A (301)-oriented surface of Ag1 Nb1 Te6 Ti2 in C2/m was studied in DFT-r2SCAN, where its work function equals 4.94 eV.
Within DFT-PBEsol, the (011) surface of CoNi in Pmma is found to have a work function of 4.98 eV.
A (111)-oriented surface of Er2 Ir3 Mg1 in P4/mmm was studied in DFT-r2SCAN, where its work function equals 3.79 eV.
The (103) surface of CaErIr2 in P4/mmm was studied in DFT-r2SCAN, where its work function equals 3.09 eV.
The (001) surface of TaNiB in Pnma (no spin) was studied in DFT-r2SCAN, where its work function equals 4.53 eV.
A (041)-oriented surface of B4 Er1 Ir1 in Pbam was studied in DFT-r2SCAN, where its work function equals 4.21 eV.
Within DFT-PBEsol, a (102)-oriented surface of Mg2 P2 Pd5 in P4/mmm is found to have a work function of 4.44 eV.
Within DFT-r2SCAN, a (221)-oriented surface of Be2 Ni2 Ru1 Tm1 in Cmmm (no spin) is found to have a work function of 4.07 eV.
Within DFT-r2SCAN, a (130)-oriented surface of Hf3 P1 in I$\bar{4}$ is found to have a work function of 3.38 eV.
Within DFT-r2SCAN, a (110)-oriented surface of Gd3 Mg1 O1 in Pm$\bar{3}$m is found to have a work function of 3.07 eV.
A (110)-oriented surface of P1 Ti3 in Pnma was studied in DFT-PBEsol, where its work function equals 4.05 eV.
A (041)-oriented surface of Be2 Ni2 Ru1 Zr1 in Cmmm (no spin) was studied in DFT-r2SCAN, where its work function equals 4.33 eV.
Within DFT-r2SCAN, the (100) surface of Tc4N in P2/m is found to have a work function of 5.01 eV.
Within r2SCAN+rVV10, the (311) surface of InTe in Fm-3m is found to have a work function of 4.48 eV.
Within DFT-r2SCAN, a (310)-oriented surface of P1 Zr3 in I$\bar{4}$ is found to have a work function of 3.79 eV.
Within DFT-r2SCAN, a (310)-oriented surface of Ga5 Mn2 in P4/mbm is found to have a work function of 4.36 eV.
A (111)-oriented surface of Be2 Ni2 Os1 Pa1 in Cmmm (no spin) was studied in DFT (LDA), where its work function equals 4.47 eV.
A (01$\bar{1}$5)-oriented surface of B6 Ta1 W2 in R$\bar{3}$m was studied in DFT-r2SCAN, where its work function equals 4.43 eV.
Within DFT-r2SCAN, a (114)-oriented surface of Mg1 P2 Pd11 in P4/mmm is found to have a work function of 4.87 eV.
Within DFT-r2SCAN, a (110)-oriented surface of Te4 Zr5 in I4/m is found to have a work function of 3.57 eV.
Within DFT-r2SCAN, a (100)-oriented surface of T2-Ta$_5$SiB$_2$ in I4/mcm is found to have a work function of 3.64 eV.
Within DFT-r2SCAN, a (10$\bar{1}$0)-oriented surface of Al1 C4 Ti2 W2 Zr1 in P6$_3$/mmc is found to have a work function of 3.95 eV.
Within DFT-r2SCAN, a (0001)-oriented surface of B1 Hf2 Sb1 in P6$_3$/mmc is found to have a work function of 4.88 eV.
Within DFT-r2SCAN, a (111)-oriented surface of B2 YRh is found to have a work function of 3.28 eV.
A (11$\bar{2}$0)-oriented surface of B10 Ni11 Ta12 in P$\bar{6}$m2 (no spin) was studied in DFT-r2SCAN, where its work function equals 4.45 eV.
The (001) surface of MnB in I41/amd was studied in DFT-r2SCAN, where its work function equals 3.67 eV.
A (103)-oriented surface of Er1 Ir2 La1 in P4/mmm was studied in DFT-PBEsol, where its work function equals 3.04 eV.
Within DFT-r2SCAN, a (110)-oriented surface of Co1 Fe1 Mn1 Pt1 in F$\bar{4}$3m is found to have a work function of 4.84 eV.
A (112)-oriented surface of Mg2 P1 Pd8 in P4/mmm was studied in DFT-r2SCAN, where its work function equals 4.69 eV.
Within DFT-r2SCAN, the (111) surface of MgTi3N in Pm-3m is found to have a work function of 4.47 eV.
A (211)-oriented surface of Rh4 Sc1 Si2 in Pnma was studied in DFT-r2SCAN, where its work function equals 4.14 eV.
Within DFT-r2SCAN, a (113)-oriented surface of In1 Pd1 Sn1 in Fmmm is found to have a work function of 4.28 eV.